According to hybrid DFT (HSE06), the Bi$_\text{Si}$–Se$_\text{Si}$ complex in diamond cubic silicon in Fd-3m, #227 (most stable geometry for each charge state) has a relaxation volume ΔV$_{rel}$ of the +1 charge state, Fermi energy at the valence band edge of 18.1 Å3, a relaxation volume at charge +1, Fermi level at the bottom of the conduction band of 15.2 Å3, a ∂E^f/∂ε$_{biax}$, (001) plane, tensile ε > 0, q = +1, E$_{F}$ = VBM of -139 meV/%, a strain sensitivity of the defect formation energy under [110] uniaxial tensile stress, signed minimum over orientations (q = +1, Fermi level at VBM) of -99 meV/% and a maximum strain derivative of the defect formation energy over orientations, uniaxial tension along [110], charge state +1, Fermi level at the VBM of -31 meV/%. At the DD-r²SCAN level, the Ge$_\text{C}$–C$_\text{i}$ complex in diamond (carbon) (most stable geometry for each charge state) shows a relaxation volume ΔV$_{rel}$ of the -1 charge state, Fermi energy at the valence band edge of 21.2 Å3, a relaxation volume at charge -1, Fermi level at the bottom of the conduction band of 20.3 Å3, a (dE_f/dε_∥)_min over orientations, (001) biaxial strain, tension positive, q = -1, E$_{F}$ = E$_{VBM}$ of -1328 meV/%, a largest (most positive) strain derivative of the formation energy among defect orientations, (001) biaxial tension, charge state -1, Fermi level at the valence band maximum of -670 meV/%, a strain sensitivity of the defect formation energy under [110] uniaxial tensile stress, signed minimum over orientations (q = -1, Fermi level at VBM) of -720 meV/% and a maximum strain derivative of the defect formation energy over orientations, uniaxial tension along [110], charge state -1, Fermi level at the VBM of -279 meV/%.